Rb2CaBiI in P4/nmm (temperature: 300, bands: hse06, carriers: electrons, doping: 19) was studied in AMSET (r2SCAN's bands fitted to HSE06's, with spin-orbit coupling), where its Seebeck coefficient calculated with AMSET at 300 K and an electron concentration of 10¹⁹ cm⁻³ equals -139 μV K⁻¹. monoclinic NbS₂Cl₂ in C2/m (temperature: 300, bands: hse06, carriers: electrons, doping: 19) was studied in AMSET (r2SCAN's bands fitted to HSE06's, with spin-orbit coupling), where its Seebeck coefficient calculated with AMSET at 300 K and an electron concentration of 10¹⁹ cm⁻³ equals -511 μV K⁻¹, its AMSET-calculated power factor (PF) at 300 K, maximised over electron concentration equals 20.8 μW/(cm K²) and its maximum figure of merit zT under electron doping at 300 K using an assumed lattice thermal conductivity equals 0.48. Within AMSET without the carriers' screening of phonons (r2SCAN's bands fitted to HSE06's, with spin-orbit coupling), sulvanite-type copper vanadium telluride (temperature: 300, bands: hse06, carriers: electrons, doping: 19) is found to have a Seebeck coefficient calculated with AMSET at 300 K and an electron concentration of 10¹⁹ cm⁻³ of -428 μV K⁻¹, an AMSET-calculated power factor (PF) at 300 K, maximised over electron concentration of 38.1 μW/(cm K²) and a maximum figure of merit zT under electron doping at 300 K using an assumed lattice thermal conductivity of 0.74. Within AMSET (r2SCAN's bands fitted to HSE06's, with spin-orbit coupling), CaAl2Si2-type BaMg₂As₂ in P3̄m1 (temperature: 300, bands: hse06, carriers: electrons, doping: 19) is found to have a Seebeck coefficient calculated with AMSET at 300 K and an electron concentration of 10¹⁹ cm⁻³ of -311 μV K⁻¹, an AMSET-calculated power factor (PF) at 300 K, maximised over electron concentration of 34.7 μW/(cm K²) and a maximum figure of merit zT under electron doping at 300 K using an assumed lattice thermal conductivity of 0.62. Within AMSET without the carriers' screening of phonons (r2SCAN's bands fitted to HSE06's, with spin-orbit coupling), cubic Au₃NbTe₄ in P4̄3m (temperature: 300, bands: hse06, carriers: electrons, doping: 19) is found to have a Seebeck coefficient calculated with AMSET at 300 K and an electron concentration of 10¹⁹ cm⁻³ of -547 μV K⁻¹, an AMSET-calculated power factor (PF) at 300 K, maximised over electron concentration of 49.6 μW/(cm K²) and a maximum figure of merit zT under electron doping at 300 K using an assumed lattice thermal conductivity of 0.92. Within AMSET in r2SCAN with spin-orbit coupling, orthorhombic Na₄CdO₃ in Imm2 (temperature: 300, carriers: electrons, doping: 19) is found to have a Seebeck coefficient calculated with AMSET at 300 K and an electron concentration of 10¹⁹ cm⁻³ of -156 μV K⁻¹. tetragonal BaMgBiCl in P4/nmm (temperature: 300, bands: hse06, carriers: electrons, doping: 19) was studied in AMSET (r2SCAN's bands fitted to HSE06's, with spin-orbit coupling), where its Seebeck coefficient calculated with AMSET at 300 K and an electron concentration of 10¹⁹ cm⁻³ equals -284 μV K⁻¹. Within AMSET (r2SCAN's bands fitted to HSE06's, with spin-orbit coupling), orthorhombic Mg₂GeO₄ (magnesium orthogermanate) in Imma (temperature: 300, bands: hse06, carriers: electrons, doping: 19) is found to have a Seebeck coefficient calculated with AMSET at 300 K and an electron concentration of 10¹⁹ cm⁻³ of -140 μV K⁻¹, an AMSET-calculated power factor (PF) at 300 K, maximised over electron concentration of 3.6 μW/(cm K²) and a maximum figure of merit zT under electron doping at 300 K using an assumed lattice thermal conductivity of 0.10. Within AMSET (r2SCAN's bands fitted to HSE06's, with spin-orbit coupling), orthorhombic Ba₂MgCdTe₄ in Pmc2₁ (temperature: 300, bands: hse06, carriers: electrons, doping: 19) is found to have a Seebeck coefficient calculated with AMSET at 300 K and an electron concentration of 10¹⁹ cm⁻³ of -168 μV K⁻¹. Within AMSET (r2SCAN's bands fitted to HSE06's, with spin-orbit coupling), orthorhombic Ga₉As₇S₂Cl₂ in Imm2 (temperature: 300, bands: hse06, carriers: electrons, doping: 19) is found to have a Seebeck coefficient calculated with AMSET at 300 K and an electron concentration of 10¹⁹ cm⁻³ of -109 μV K⁻¹. trigonal RbSnSiH in P3m1 (temperature: 300, bands: hse06, carriers: electrons, doping: 19) was studied in AMSET (r2SCAN's bands fitted to HSE06's, with spin-orbit coupling), where its Seebeck coefficient calculated with AMSET at 300 K and an electron concentration of 10¹⁹ cm⁻³ equals -104 μV K⁻¹, its AMSET-calculated power factor (PF) at 300 K, maximised over electron concentration equals 8.6 μW/(cm K²) and its maximum figure of merit zT under electron doping at 300 K using an assumed lattice thermal conductivity equals 0.22. cubic gallium nitride (temperature: 300, bands: hse06, carriers: electrons, doping: 19) was studied in AMSET (r2SCAN's bands fitted to HSE06's, with spin-orbit coupling), where its Seebeck coefficient calculated with AMSET at 300 K and an electron concentration of 10¹⁹ cm⁻³ equals -107 μV K⁻¹, its AMSET-calculated power factor (PF) at 300 K, maximised over electron concentration equals 7.1 μW/(cm K²) and its maximum figure of merit zT under electron doping at 300 K using an assumed lattice thermal conductivity equals 0.20.